Calculated properties

Within r2SCAN meta-GGA, orthorhombic NiFe₂B₂ in Cmmm is found to have a largest magnetic moment from the spin density integrated over an atomic sphere of 2.18 Bohr magnetons. Within r2SCAN+rVV10, tetragonal Sr₄NTe₂ in I4/mmm is found to have a shear modulus G of 17.4 GPa, an elastic modulus of 45.5 GPa, a Poisson ratio (ν) of 0.30, a crystallographic density Dx of 4.77 g cm⁻³, a bulk modulus (K) of 38.1 GPa and an AU of 1.3. Ba2Au3In4Sn in P-4m2 was studied in r2SCAN meta-GGA, where its enthalpy of formation equals -0.6 eV/atom. Within r2SCAN+rVV10, monoclinic C₁₅H₁₀CdO₆ in P2/c is found to have an average QTAIM atomic volume of Cd of 14.9 Å^3, an average QTAIM atomic volume of H of 5.0 Å^3, an average QTAIM atomic volume of C of 9.5 Å^3 and an average QTAIM atomic volume of O of 16.6 Å^3. Within r2SCAN+rVV10, monoclinic CuYCs₂I₆ in C2/m is found to have an occupation n_5p per Cs atom of 6.0, a normalized first moment of the occupied Cs 5p projected density of states about the VBM of -8.20 eV, an occupation n_4d per Y atom of 1.8, an occupation n_3d per Cu atom of 9.9, a normalized first moment of the occupied Cu 3d projected density of states about the VBM of -0.91 eV and an occupation n_5p per I atom of 5.5. Within HSE06 hybrid DFT, 8-MnP₄ in C2/c is found to have a computed bandgap energy of 1.6 eV. In experiments on MnP4 (C2/c), the band gap is 0.28 eV (monoclinic 8-layer (8L), single crystal, thermal gap, twice the resistivity activation energy, resistivity vs temperature). Ruthenium-99 Mössbauer spectra of orthorhombic IrRu₂ in Cmcm was studied in r2SCAN meta-GGA, where its mean isomer shift δ with respect to metallic ruthenium equals -0.08 mm/s. Within r2SCAN meta-GGA, monoclinic Au₂Y₃La₂ in C2/m is found to have an average Bader charge of La of 0.68 e, an average Bader charge of Y of 1.09 e and an average Bader charge of Au of -2.31 e. Within r2SCAN + SOC, RbLi(NO3)2 in C2/c is found to have a spin splitting of the valence band of 0.00 meV, a linear-in-k valence-band spin-splitting parameter of 0.00 eV Å, a SOC-induced conduction-band spin splitting of 0.00 meV and a spin-splitting coefficient α for conduction electrons of 0.00 eV Å. Within r2SCAN meta-GGA, orthorhombic AlGa₃Ba₂ in Fmmm is found to have a real permittivity ε′ at 633 nm of 1.8 and a dielectric loss factor ε″ at 633 nm wavelength of 5.1. Within r2SCAN+U, tetragonal ThFeF₆ in I4/mmm is found to have a volume of 20 Å^3/atom. Within r2SCAN+U, triclinic FeLa₂GeO₆ in P1̄ is found to have an enthalpy of formation of -2.9 eV/atom.